Simulation summary

Au2PRbSe4 in I222, orthorhombic (under 1.5 GPa) was studied in SOGGA, where its mean atomic volume equals 25.5 Å3/atom.
Within MS2, LaCoH6 in R-3m (-0.5% biaxial strain in the (0001) plane) is found to have a mean atomic volume of 8.3 Å3/atom.
the Zr-Ni-In compound ZrNi4In in F-43m, cubic was studied in r²SCAN, where its mean atomic volume equals 13.5 Å3/atom.
Within MS-PBEl, the Pt-Ga-Sn compound Pt4GaSn in P4/mmm, tetragonal is found to have a mean atomic volume of 17.7 Å3/atom.